Calculated properties

r²SCAN predicts that an excess carbon atom in a-TiSi (one cell, ground-state site, nearest neighbors Ti at 2.06, 2.10, 2.13, 2.19, 2.19 and 2.21 Å) (remark: a most stable site has a host atom moved to another place, and a lower one may have been missed; a learned potential made the glass) has a frequency of the lowest of three localized C vibrations with the host held fixed of 517 1/cm, an intermediate of the three vibrational eigenfrequencies of the C atom in a static host of 545 1/cm and a wavenumber of the highest of three localised carbon modes in a rigid host of 590 1/cm.

r²SCAN predicts that an excess carbon atom in a-TiN (in one cell, at the highest saddle of the easiest endless path, with nearby atoms N 1.44, Ti 2.00, Ti 2.08, Ti 2.24, Ti 2.26, Ti 2.35 Å away) (remark: a learned potential made the glass; no mode is imaginary here, as the unstable one also moves the host) has a frequency of the lowest of three localized C vibrations with the host held fixed of 407 1/cm, an intermediate of the three vibrational eigenfrequencies of the C atom in a static host of 576 1/cm and a wavenumber of the highest of three localised carbon modes in a rigid host of 795 1/cm.